First-principles data

## gamma-nickel orthosilicate
HSE06 results
formation energy: -2.10 eV per atom
expt.: formation enthalpy = -328 kcal/mol (spinel, 298 K)

## monoclinic indium tantalate (InTaO4) (C2/m, #12)
vdW-DF results
remark: doubtful: it includes the strain energy of another functional's geometry
formation energy: -2.45 eV per atom

## W-phase Zn2YMg
PET-MAD-S 1.6 (machine-learned potential) results
formation energy: -0.35 eV per atom

## tetragonal HfTi2Sb (P4/mmm, #123)
PBEsol results
formation energy: -0.37 eV per atom

## tetragonal CuBaSeF (P4/nmm, #129)
SG4 results
formation energy: -2.02 eV per atom

## Cd6SSe4Te (P3m1)
r2SCAN results
formation energy: -0.72 eV per atom

## Ta2Nb4AsP5 (Cm)
AM05 results
remark: doubtful: it includes the strain energy of another functional's geometry
formation energy: -1.00 eV per atom

## hexagonal AgNi6Sb (P-6m2, #187)
HSE06 results
remark: doubtful
formation energy: -0.07 eV per atom